Computed values

A freestanding (112̄0) thin film (t = 1.2 nm) of Ni₂Al₃ (space group P3̄m1) (6 atomic layers) was studied in r²SCAN, where its optimized spacing between layers 1 and 2, counted from the top surface equals 1.974 Å, its optimized spacing between layers 2 and 3, counted from the top surface equals 2.004 Å and its optimized spacing between layers 3 and 4, counted from the top surface equals 2.004 Å. A freestanding (112̄0) thin film (t = 1.84 nm) of Co (space group P6₃/mmc) (15 atomic layers) was studied in PBEsol, where its optimized spacing between layers 1 and 2, counted from the top surface equals 1.097 Å, its optimized spacing between layers 2 and 3, counted from the top surface equals 1.270 Å and its optimized spacing between layers 3 and 4, counted from the top surface equals 1.227 Å.